DFT results

Crystal  Space group  Case  Method  Density of states at the Fermi level [states/eV per atom]
PtNiGeSi  Pmc21  (010) surface, 17.9 Å film  PBEsol  0.467
NbSiC2  -  (11-20) film, about 8 Å thick, with W for the outermost Nb  r2SCAN  0.384